HSE06 predicts that the P_Si-V_Si complex in 4H-CSi (4H polytype, charge -1, spin 1, on the hexagonal site of Si and the quasi-cubic site of Si, about Cs symmetry, nucleus: C with 3 Si at 1.82 to 1.83 Å, with the most spin, mean of 2 alike) has an A_iso(¹³C) of 61.4 MHz, a dipolar ¹³C hyperfine coupling constant T (A∥ = a_iso + 2T) of 24.9 MHz, a Voronoi atomic spin population ρ of 0.573 electrons, a site-projected net spin of s character (PAW sphere) of 0.027 electrons and a Np↑ − Np↓ in the atom's PAW sphere of 0.286 electrons.